{"formula": "RbBiF6", "sg": "Fm-3m", "xc": "HSE06 hybrid DFT", "calculated minimum vertical gap between the valence and conduction bands [eV]": 5.68}
{"formula": "scheelite-type KReO4", "xc": "HSE06 hybrid DFT", "calculated minimum vertical gap between the valence and conduction bands [eV]": 5.67}
{"formula": "Na3AlP2", "sg": "Ibam", "xc": "HSE06 hybrid DFT", "calculated minimum vertical gap between the valence and conduction bands [eV]": 2.35}
{"formula": "Si2As2Se7", "sg": "Imm2", "xc": "HSEsol", "calculated minimum vertical gap between the valence and conduction bands [eV]": 2.39, "density [g/cm^3]": 3.50}
{"formula": "BaSiH2", "sg": "P21/m", "xc": "HSE06 hybrid DFT", "calculated minimum vertical gap between the valence and conduction bands [eV]": 0.69, "density [g/cm^3]": 3.83, "decomposition energy ΔE_d (compound minus competing phases) [meV/atom]": 31}
{"formula": "HI", "sg": "Cmc21", "xc": "HSE06+D3", "calculated minimum vertical gap between the valence and conduction bands [eV]": 5.01, "density [g/cm^3]": 3.78, "decomposition energy ΔE_d (compound minus competing phases) [meV/atom]": 9, "experimental value": "HI (phase not stated): density 3.58 g/cm³ (corrected to 0 K)"}
{"formula": "Bi(OH)F2", "sg": "P212121", "xc": "HSE06 hybrid DFT", "calculated minimum vertical gap between the valence and conduction bands [eV]": 5.47}
{"formula": "AlHF2", "sg": "Ima2", "xc": "HSE06 hybrid DFT", "calculated minimum vertical gap between the valence and conduction bands [eV]": 6.82}